| crystal | symmetry | case | experiment | method | remark | result |
|---|---|---|---|---|---|---|
| NaBaP | P-62m | (10-10) surface, 6.8 Å film | - | B3LYP | - | IP 2.92 eV |
| As3Ga2In2P | Pm | - | - | PET-OMat-S (machine-learned potential) | - | formation energy -0.28 eV per atom |
| zinc-blende GaN | F-43m | neutral interstitial N, 32-atom cell | undoped GaN (zincblende, F-43m): band gap = 3.23 eV (298 K) | WC | - | computed largest energy gap near the Fermi level 1.139 eV; computed ε(lowest unoccupied) − ε(highest occupied) 0.000 eV |
| AlGaIn2O6 | Cm | - | - | SevenNet-0 (machine-learned potential) | - | highest Γ-point phonon frequency of the simulation cell 720.2 cm-1 |
| O8ScSi2Ta | I-4m2 | neutral missing O atom (site 1 of 2), 36-atom cell | - | GGA-PBE | - | largest atomic shift in the host crystal 0.224 Å |
| B19 TiPt | Pmma | (100) surface, 4.6 Å film | - | GGA-PBE | - | electron work function 4.47 eV |
| Ge2Re (100) | C2/m | 4.0 Å film | - | GGA-PBEsol | - | computed bandgap energy 0.00 eV |
| AlCl2MnO2 | Pmm2 | - | - | HSE | - | largest atomic spin magnetic moment 3.353 μB |
| SnSi5 | P3m1 | (11-20) surface, 8.0 Å film, hydrogen-capped | - | PBE0 | - | IP 5.44 eV |
| N3Sc2Y | C2/m | neutral missing N atom (site 3 of 4), 24-atom cell, from the pure elements | - | PET-OMat-S+D3(BJ) (machine-learned potential) | - | ΔEf 3.79 eV |
| SnSiO4 | Cmmm | - | - | GGA-PBE | - | electron band mass 0.27 mₑ |
| A-Gd2O3 | - | - | Gd2O3 (phase not stated): density = 7.41 g/cm³ (theoretical (fully dense)) | GGA-PBEsol | - | unit-cell parameter a 3.702 Å; c-axis length 5.835 Å; ρ 8.691 g/cm^3; avg. NN distance rNN 2.297 Å; closest atom–atom distance 2.227 Å |
| Hf2N6Nb3W | P3m1 | Ta on the Nb site (site 1 of 3), 8.33% Ta | - | GGA-PBE | - | unit-cell parameter a 3.010 Å; c-axis length 16.77 Å; ⟨d⟩ from the doped site to its 6 NNs 2.193 Å; volume change per atom 0.004 % |
| ordered Si0.5Ge0.5O2 | P63mc | - | - | SevenNet-0 (machine-learned potential) | - | formation energy -2.19 eV per atom |
| CNTaTi (11-20) | R3m | 9.2 Å film | - | BLYP | doubtful | mean density of states in a window of roughly ±0.2 eV centred on EF 0.316 states/eV per atom |
| C2Ca-II (010) | - | 8.2 Å film | - | r²SCAN | - | conduction band minimum below the vacuum level 3.09 eV |
| ordered Sc0.625Al0.375N | P-6m2 | neutral missing N atom (site 2 of 5), 48-atom cell | - | r²SCAN | doubtful: the moment doesn't fit the electron count, so bands are partly filled on this k-mesh | cell spin magnetic moment 0.500 μB; largest atomic spin magnetic moment 0.056 μB |
| ordered Ga0.8Al0.2As | Cm | neutral missing As atom (site 3 of 5), 30-atom cell, from the pure elements | - | PET-OMat-S (machine-learned potential) | - | ΔEf 3.26 eV |
| Al4O8Si (001) | C2/m | 14.8 Å film | - | SevenNet-0 (machine-learned potential) | - | specific surface energy 1.57 J m-2 |
| rock-salt NiO (001) | - | 4.2 Å film | - | RPBE | not the ground state | mean density of states in a window of roughly ±0.2 eV centred on EF 0.347 states/eV per atom; electron spin polarization in an energy window around EF -18.83 %; largest atomic spin magnetic moment 1.487 μB |
| Sn2Re2AsS7 | Cm | middle pair | - | rev-vdW-DF2 | doubtful: it includes the strain energy of another functional's geometry | E_int of the pair (< 0 for attraction) 0.181 eV |
| cubic F2Sr | Fm-3m | neutral Li interstitial, 24-atom cell, F-rich | - | SevenNet-l3i5 (machine-learned potential) | - | ΔEf 1.63 eV |
| MoTe2 | - | As substituting for Te in a sheet, 7.14% As | - | GGA-PBEsol | - | computed largest energy gap near the Fermi level 1.133 eV; computed ε(lowest unoccupied) − ε(highest occupied) 0.000 eV |
| GeSiW (001) | Cmcm | 9.3 Å film | - | r²SCAN | - | electron work function 4.43 eV |
| GeN4Si2 (010) | P21/m | 5.9 Å film | - | HSE | - | computed smallest direct gap 2.945 eV |
| Cd2MgO6Zn3 | P3m1 | - | - | GGA-PBE | - | computed largest energy gap near the Fermi level 0.334 eV; computed ε(lowest unoccupied) − ε(highest occupied) 0.334 eV |
| ε-NTa | P-62m | O on the N site, 1 in 18 | - | GGA-PBEsol | - | substitution energy E_sub -0.51 eV |
| Hf3Mg2O8 | P63mc | In on the Mg site (4-fold site), 1 in 4 | - | r²SCAN | doubtful: the moment doesn't fit the electron count, so bands are partly filled on this k-mesh | computed largest energy gap near the Fermi level 3.094 eV; computed ε(lowest unoccupied) − ε(highest occupied) 0.000 eV |
| wurtzite BP | P63mc | (11-20) surface, 4.8 Å film | - | GGA-PBEsol | - | conduction band minimum below the vacuum level 5.62 eV |
| β-Sn | I41/amd | (110) surface, 10.3 Å film | - | GGA-PBEsol | - | avg. NN distance rNN 2.955 Å; slab thickness d between the centres of the outermost atoms 8.050 Å; closest atom–atom distance 2.936 Å |
| RhCu2 | I4/mmm | (001) surface, 21.8 Å film | - | PW91 | doubtful: it includes the strain energy of another functional's geometry | specific surface energy 1.56 J m-2 |
| C6Si5Sn | P3m1 | neutral interstitial C, 36-atom cell, from the pure elements | - | GGA-PBEsol | doubtful: it includes the strain energy of another functional's geometry | ΔEf 5.11 eV |